Simulation summary

[HSE06 on r²SCAN geometries] amorphous In-Zn oxide (In:Zn = 1:5), H on metal at an O vacancy holding one H (charge -1; with two electrons trapped on metals) (remark: such values missed their lab check, which had only other elements; a learned potential made the glass; most sites may ionize in a larger cell; some sites include a lasting rearrangement of the glass; most sites are probably less stable than at charge +1): mean abs(C_Q) for ²H over 19 sites = 0.057 MHz, min abs(C_Q) for ²H over 19 sites = 0.032 MHz, highest absolute value of C_Q(²H) across 19 sites = 0.091 MHz, site-to-site variation in the absolute ²H quadrupole coupling constant C_Q (1σ, 19 sites) = 0.018 MHz, mean magnitude of the nuclear quadrupole coupling constant C_Q of ²H over the 7 sites bonded to 2 Zn = 0.070 MHz, mean magnitude of the nuclear quadrupole coupling constant C_Q of ²H over the 7 sites bonded to 3 Zn = 0.051 MHz
[r2SCAN] amorphous In-Ga-Zn oxide (In:Ga:Zn = 3:1:1), hydroxyl's H at interstitial H (charge -1; with two electrons trapped on metals) (remark: such values missed their lab check, which had only other elements; a learned potential made the glass; most sites may ionize in a larger cell; some sites aren't minima in HSE06; most sites include a lasting rearrangement of the glass; most sites are probably less stable than at charge +1): mean magnitude of the ²H quadrupolar coupling constant C_Q over the 4 sites whose O is bonded to 1 In and 2 Zn = 0.207 MHz